Task: estimate the G0W0@HSE06 result for cubic RhBiTe in P213 (start: HSE06, carriers: holes).
Answer: minimum directional hole effective mass (G₀W₀) 0.37 m0, one-shot GW effective mass of holes in the heaviest direction 0.37 m0, assured hole DOS mass m_dh from single-shot GW 1.22 m0, p-type Fermi surface complexity factor N_v*K* from G0W0 6.0 and assured Fermi surface complexity factor for holes from G0W0 6.0

Q: What does G0W0@r2SCAN give for wurtzite-derived MoZn3N4 (start: r²SCAN, carriers: holes)?
A: The minimum directional hole effective mass (G₀W₀) is 1.20 m0, the one-shot GW effective mass of holes in the heaviest direction is 1.68 m0, the assured hole DOS mass m_dh from single-shot GW is 1.40 m0, the p-type Fermi surface complexity factor N_v*K* from G0W0 is 0.9 and the assured Fermi surface complexity factor for holes from G0W0 is 0.9.

Task: estimate the G0W0@r2SCAN result for LiAsO3 in C2/c (start: r²SCAN, carriers: holes).
Answer: minimum directional hole effective mass (G₀W₀) 2.61 m0, one-shot GW effective mass of holes in the heaviest direction 10.03 m0, assured hole DOS mass m_dh from single-shot GW 5.16 m0, p-type Fermi surface complexity factor N_v*K* from G0W0 1.5 and assured Fermi surface complexity factor for holes from G0W0 1.5